First-principles data

The (0 0 1) face of hafnium(IV) nitride (Hf3N4) (C2/m) (d_slab = 10.8 Å) was studied in PET-MAD-S 1.6 (machine-learned potential), where its surface energy equals 1.56 J m-2.
Within r²SCAN+SOC, the (11-20) surface of Ba2CuZn (R3m) (4.5 Å film) is found to have a calculated energy gap of 0.00 eV.
Within PBEsol+D3, the Sr4PbSe5 (1 0 0) surface (I4/m) (d_slab = 14.7 Å) is found to have a calculated energy gap of 2.01 eV.
Within MACE-MPA-0 (machine-learned potential), H replacing O in hexagonal zirconium monoxide (1 in every 18 substituted) is found to have a substitutional energy of 3.39 eV.
Zr2Te5S (Pm) was studied in MN12-SX, where its calculated energy gap equals 0.00 eV.
Within r²SCAN+D3(BJ)-ATM, Te replacing Cl in rhombohedral yttrium oxychloride (1 in every 8 substituted) is found to have a substitutional energy of 3.95 eV.
Within DFT (LDA), the BaMgAg (1 0 0) surface (I4/mmm) (d_slab = 7.1 Å) is found to have a mean density of states in a window of roughly ±0.2 eV centred on EF of 0.715 states/eV per atom.
Zn replacing vanadium in scheelite-type scandium vanadate (I4_1/a) (1 in every 4 substituted) was studied in DFT-HSE06 (remark: doubtful: it includes the strain energy of another functional's geometry), where its substitutional energy equals 9.78 eV.
The (1 1 0) face of yttrium orthoaluminate (YAlO3) (Pmc2_1) (d_slab = 11.8 Å) was studied in DFT-HSE06, where its ionization potential (IP) equals 7.02 eV.
Within AM05, La substituting for Sr in Ba2SrCl6 (Immm) (1 in 4) is found to have a total spin magnetic moment of the cell of 1 Bohr magnetons and a maximum local spin moment of 0.721 Bohr magnetons.
Neutral interstitial Te in Cd5HgSe4Te2 (Cm) (36-atom cell, μi = μi(pure element)) was studied in DFT-r2SCAN, where its formation enthalpy equals 1.79 eV.
A neutral K vacancy (site 1 of 2) in K3Nb2BiO9 (P-3m1) (periodic cell with 30 atoms) was studied in DFT-r2SCAN, where its calculated maximum bandgap in the neighbourhood of the Fermi energy equals 1.452 eV and its calculated gap between the highest occupied and lowest unoccupied levels equals 0.000 eV.
Ba3Mg2As4 (C2/m) was studied in DFT-r2SCAN, where its average nearest-neighbor distance around Ba (CN = 6) equals 3.408 angstrom.
Within SevenNet-0 (machine-learned potential), Sc3Hf5N8 (R-3m) is found to have a K0 of 242 GPa.
Within rev-vdW-DF2, the CaRhBi (0 1 0) surface (Pnma) (d_slab = 9.3 Å) (remark: doubtful: it includes the strain energy of another functional's geometry) is found to have a surface energy of 0.77 J m-2.
Within DFT-r2SCAN, InFeB2O6 (R-3) (remark: not the ground state) is found to have a maximum local spin moment of 4.134 Bohr magnetons.
Within DFT-HSE06, the Fe4Ir (1 1 0) surface (I4/m) (d_slab = 13.7 Å) is found to have a workfunction of 3.70 eV.
Neutral interstitial Se in zinc aluminum selenide (ZnAl2Se4) (P-42m) (56-atom cell, μi = μi(pure element)) was studied in DFT-HSE06 (remark: doubtful: it includes the strain energy of another functional's geometry), where its formation enthalpy equals 2.40 eV.
In15Ga9Te12AsSe11 (P31m) was studied in rVV10 (remark: doubtful), where its maximum local spin moment equals 0.058 Bohr magnetons.
Within PBEsol+DMFT, Ti substituting for Cr in MgCr2Te4 (I41/amd) (1 in 8) is found to have a largest persistent d-electron local moment in the paramagnet of 3.378 Bohr magnetons and a maximum equal-time d-shell moment of 3.574 Bohr magnetons.
Au substituting for Cd in CdAs2 (I4122) (1 in 8) was studied in MACE-MPA-0 (machine-learned potential), where its substitutional energy equals 0.48 eV.
Within DFT-r2SCAN, Na replacing Pd in B2 PdCu (1 in every 16 substituted) (remark: doubtful: the average over energy may be far from the value at the Fermi level itself, and can even change the other way) is found to have a mean density of states in a window of roughly ±0.4 eV centred on EF of 0.651 states/eV per atom.
Within DFT-r2SCAN, the FrCrSe2 (11-20) surface (R-3m) (d_slab = 3.9 Å) is found to have an average nearest-neighbour interatomic distance of 2.766 angstrom, a film thickness measured between the outermost atomic centers of 3.242 angstrom and a minimum atomic pair distance r_min of 2.437 angstrom.
The (100) surface of La2Ni2In (P4/mbm) (7.5 Å film) was studied in DFT-r2SCAN, where its workfunction equals 2.57 eV.